Simulation summary

LAK on r2SCAN geometries predicts that an O atom (bonded to 3 In at 2.07 to 2.15 Å) in amorphous In-Zn oxide (In:Zn = 5:1) (defect-free, quenched sample 6) (remark: such values missed their lab check; a learned potential made the glass) has a quadrupole coupling C_Q of ¹⁷O of 3.68 MHz.
r2SCAN meta-GGA predicts that an O atom (bonded to 1 In and 2 Ga; to 2 In and 1 Ga without the defect; 3.46 Å from the defect) at interstitial H (charge -1; as a hydroxyl; nearest metals Ga at 2.4 Å, In at 2.6 Å, Ga at 2.6 Å, Ga at 2.9 Å and In at 3.2 Å) in indium gallium oxide (amorphous, 1 In per 5 Ga) (remark: such values missed their lab check; a learned potential made the glass; metals trap two of the electrons, and in HSE06 such forms are almost never as stable as charge +1; includes a lasting rearrangement of the glass) has a quadrupole coupling C_Q of ¹⁷O of 3.61 MHz and a field-gradient asymmetry η of 0.38.
LAK on r2SCAN geometries predicts that an O atom (bonded to 2 In and 1 Zn; 3.02 Å from the defect) at an O vacancy (charge +2; the missing O was bonded to 2 In and 2 Zn; nearest metals Zn at 2.2 Å, In at 2.5 Å, In at 2.6 Å, Zn at 2.7 Å and Zn at 3.1 Å) in indium zinc oxide (amorphous, 1 In per 2 Zn) (remark: such values missed their lab check; a learned potential made the glass) has a quadrupole coupling C_Q of ¹⁷O of 3.97 MHz.
LAK on r2SCAN geometries predicts that an O atom (bonded to 2 In, 1 Ga and 1 Zn; to 1 In, 1 Ga and 1 Zn without the defect; 2.70 Å from the defect) at interstitial H (charge -1; as H on metal; nearest metals Zn at 1.6 Å, Ga at 1.8 Å, Ga at 2.6 Å, Ga at 3.2 Å and In at 3.2 Å) in amorphous In-Ga-Zn oxide (In:Ga:Zn = 1:2:1) (remark: such values missed their lab check; a learned potential made the glass; usually not the lowest form at this charge; includes a lasting rearrangement of the glass) has a quadrupole coupling C_Q of ¹⁷O of 6.00 MHz.
LAK on r2SCAN geometries gives an O atom (bonded to 2 In and 2 Zn; 3.74 Å from the defect) at interstitial H (charge -1; as a hydroxyl; nearest metals In at 2.5 Å, In at 2.7 Å, In at 2.8 Å, In at 2.8 Å and In at 3.1 Å) in indium zinc oxide (amorphous, 1 In per 1 Zn) (remark: such values missed their lab check; a learned potential made the glass; it may ionize in a larger cell; metals trap two of the electrons, and in HSE06 such forms are almost never as stable as charge +1) a quadrupole coupling C_Q of ¹⁷O of 2.42 MHz.
r2SCAN with semicore states gives an O atom (bonded to 3 In and 1 Zn at 2.01 to 2.24 Å) in a-InGaZnO (In:Ga:Zn = 5:1:3) (undefected host, quenched structure no. 6) (remark: such values missed their lab check; a learned potential made the glass) a quadrupole coupling C_Q of ¹⁷O of -2.32 MHz.
LAK on r2SCAN geometries gives an O atom (neighbours Ga at 1.85 Å (which has 4 O), Zn at 1.91 Å (5 O), Zn at 1.96 Å (4 O); 2.95 Å from the defect) at interstitial H (charge -1; as H on metal; nearest metals Ga at 1.7 Å, Zn at 1.8 Å, Ga at 2.2 Å, Zn at 3.0 Å and Ga at 3.1 Å) in gallium zinc oxide (amorphous, 2 Ga per 1 Zn) (remark: such values missed their lab check; a learned potential made the glass; usually not the lowest form at this charge) a quadrupole coupling C_Q of ¹⁷O of 4.14 MHz and a field-gradient asymmetry η of 0.70.
r2SCAN meta-GGA predicts that an O atom (bonded to 2 In and 1 Ga; 3.55 Å from the defect) at interstitial H (charge -1; as H on metal; nearest metals Ga at 1.6 Å, In at 2.0 Å, Zn at 3.0 Å, Ga at 3.1 Å and In at 3.5 Å) in a-InGaZnO (In:Ga:Zn = 2:3:1) (remark: such values missed their lab check; a learned potential made the glass; usually not the lowest form at this charge; includes a lasting rearrangement of the glass) has a quadrupole coupling C_Q of ¹⁷O of 5.19 MHz and a field-gradient asymmetry η of 0.26.
r2SCAN with semicore states predicts that an O atom (bonded to 2 Ga and 2 Zn at 1.92 to 2.08 Å) in gallium zinc oxide (amorphous, 1 Ga per 1 Zn) (undefected host, quenched structure no. 3) (remark: such values missed their lab check; a learned potential made the glass) has a quadrupole coupling C_Q of ¹⁷O of 3.01 MHz.
LAK on r2SCAN geometries gives an O atom (bonded to 2 In and 1 Ga; 2.87 Å from the defect) (the higher in coupling of 2 such) at interstitial H (charge -1; as H on metal; nearest metals Ga at 1.6 Å, In at 2.1 Å, In at 2.6 Å, In at 3.2 Å and In at 3.5 Å) in amorphous In-Ga oxide (In:Ga = 2:1) (remark: such values missed their lab check; a learned potential made the glass; usually not the lowest form at this charge) a quadrupole coupling C_Q of ¹⁷O of 4.93 MHz.
HSE06 on r2SCAN geometries gives an O atom (neighbours Ga at 1.90 Å (which has 4 O), Ga at 2.02 Å (5 O), Zn at 2.06 Å (4 O), Zn at 2.12 Å (4 O); 3.36 Å from the defect) at an O vacancy (charge +2; the missing O was bonded to 1 Ga and 2 Zn; nearest metals Zn at 1.8 Å, Zn at 1.8 Å, Ga at 2.9 Å, Zn at 3.1 Å and Zn at 3.5 Å) in amorphous Ga-Zn oxide (Ga:Zn = 1:5) (remark: such values missed their lab check; a learned potential made the glass) a quadrupole coupling C_Q of ¹⁷O of 3.30 MHz and a field-gradient asymmetry η of 0.50.
HSE06 on r2SCAN geometries gives an O atom (bonded to 2 In and 1 Ga; 3.11 Å from the defect) at an O vacancy holding two H (charge 0; as two H on metals; the missing O was bonded to 4 In; nearest metals In at 2.1 Å, In at 2.2 Å, In at 2.4 Å, In at 2.6 Å and In at 3.8 Å) in amorphous In-Ga-Zn oxide (In:Ga:Zn = 3:1:1) (remark: such values missed their lab check; a learned potential made the glass; the structure isn't a minimum in HSE06) a quadrupole coupling C_Q of ¹⁷O of 4.56 MHz.
LAK on r2SCAN geometries gives an O atom (bonded to 3 In and 1 Zn at 1.98 to 2.26 Å) in indium zinc oxide (amorphous, 1 In per 3 Zn) (undefected host, quenched structure no. 7) (remark: such values missed their lab check; a learned potential made the glass; the sign means little, as η is near 1) a quadrupole coupling C_Q of ¹⁷O of 2.11 MHz.
r2SCAN meta-GGA gives an O atom (bonded to 3 In; 2.44 Å from the defect) at an O vacancy (charge 0; the missing O was bonded to 2 In, 1 Ga and 1 Zn; nearest metals In at 1.4 Å, Ga at 1.7 Å, In at 2.5 Å, Zn at 2.6 Å and In at 3.5 Å) in amorphous In-Ga-Zn oxide (In:Ga:Zn = 10:1:1) (remark: such values missed their lab check; a learned potential made the glass) a quadrupole coupling C_Q of ¹⁷O of 4.73 MHz and a field-gradient asymmetry η of 0.78.
HSE06 on r2SCAN geometries gives an O atom (bonded to 4 Zn; 2.61 Å from the defect) at an O vacancy with one H 2.6 Å away (charge +1; as H on metal; the missing O was bonded to 1 In and 3 Zn; the metals nearest to the vacant site are Zn at 2.4 Å, Zn at 2.6 Å, Zn at 2.7 Å, In at 2.9 Å and Zn at 3.1 Å) in amorphous In-Zn oxide (In:Zn = 1:5) (remark: such values missed their lab check; a learned potential made the glass; includes a lasting rearrangement of the glass) a quadrupole coupling C_Q of ¹⁷O of -2.60 MHz.
LAK on r2SCAN geometries predicts that an O atom (bonded to 1 In, 1 Ga and 1 Zn; 3.73 Å from the defect) at an O vacancy holding one H (charge -1; as H on metal; the missing O was bonded to 2 In and 2 Zn; nearest metals In at 2.0 Å, Zn at 2.0 Å, In at 2.1 Å, Zn at 2.3 Å and Ga at 3.4 Å) in amorphous In-Ga-Zn oxide (In:Ga:Zn = 2:1:2) (remark: such values missed their lab check; a learned potential made the glass; it may ionize in a larger cell; metals trap two of the electrons, and in HSE06 such forms are almost never as stable as charge +1) has a quadrupole coupling C_Q of ¹⁷O of 3.42 MHz.